Simulation summary

Pb3ICl5, sheet; DFT-PBEsol (remark: doubtful); ionization energy: 6.93 eV
ordered GaSe0.5S0.5, 2D form; revPBE (remark: doubtful); ionization energy: 6.21 eV
CdCl2, sheet, +3% uniaxial strain in its plane, at right angles to a shortest lattice vector, other dimensions held; DFT (LDA); ionization energy: 8.17 eV
TiBr2, sheet; DFT-PBEsol; ionization energy: 4.33 eV
ordered W0.5Mo0.5O3, 2D form, uniaxial strain of +0.5% parallel to the shortest primitive vector; revTPSS (remark: doubtful); ionization energy: 8.12 eV
HfTiS2Se2, sheet, +1.5% uniaxial strain along a shortest lattice vector, other dimensions held; hybrid DFT (HSE06); ionization energy: 6.08 eV
ordered ZrS1.25Se0.75, 2D form; DFT-PBE; ionization energy: 5.83 eV
TiO2, 2D form; DFT-PBE; ionization energy: 8.32 eV
LiNbCl6, 2D form; DFT (r2SCAN); ionization energy: 7.86 eV
Pb3GeSe4, 2D form; DFT-PBE (remark: doubtful); ionization energy: 3.78 eV
BiSbTe3, 2D form, +1.5% in-plane biaxial strain; PBE+D3; ionization energy: 5.33 eV
SiSSe, 2D form, at the lattice parameters of GeSSe; DFT-PBE (remark: doubtful); ionization energy: 6.46 eV
SnO, 2D form, uniaxially strained by +4% along a shortest lattice vector, transverse dimensions unchanged; DFT-PBE; ionization energy: 5.12 eV
InS, 2D form, +3% in-plane biaxial strain; DFT-PBEsol; ionization energy: 6.21 eV
GaTe, 2D form, uniaxial strain of +0.75% parallel to the shortest primitive vector; rSCAN; ionization energy: 5.59 eV
NiBr2, 2D form; TPSS; ionization energy: 6.20 eV
SnSSe, sheet; DFT-PBEsol (remark: doubtful); ionization energy: 6.00 eV
ZrNBr, 2D form, -1% in-plane biaxial strain; RPBE; ionization energy: 6.25 eV
MgI2, sheet; DFT-PBEsol; ionization energy: 6.38 eV
ordered MoS1.5Se0.5, 2D form, -2.4% in-plane biaxial strain; MS2 (remark: doubtful); ionization energy: 6.06 eV
ordered PbS0.5Se0.5, 2D form, uniaxially strained by +4% along a shortest lattice vector, transverse dimensions unchanged; DFT-PBEsol (remark: doubtful); ionization energy: 4.55 eV
ordered InSe0.5S0.5, 2D form; PBEsol+D3(BJ) (remark: doubtful); ionization energy: 6.24 eV
GeSe, 2D form, +1% in-plane biaxial strain; hybrid DFT (HSE06) (remark: doubtful); ionization energy: 6.02 eV
ordered In0.5Ga0.5Te, 2D form; PBE+D3 (remark: doubtful); ionization energy: 5.41 eV